clean (110) surface of GaSb, reaction In (adatom) + Ga (top layer) → In (top layer) + Ga (adatom) (incorporation of an adatom), 1.58 nm² cell
functional: rev-vdW-DF2//r²SCAN+rVV10
remark: not checked against measurements; includes a rearrangement of the surface
incorporation energy (negative if favourable): 0.28 eV

clean (110) surface of GaAs, reaction Zn (adatom) + Ga (top layer) → Zn (top layer) + Ga (adatom) (incorporation of an adatom), 1.35 nm² cell
functional: rev-vdW-DF2//r²SCAN+rVV10
remark: not checked against measurements
incorporation energy (negative if favourable): -0.20 eV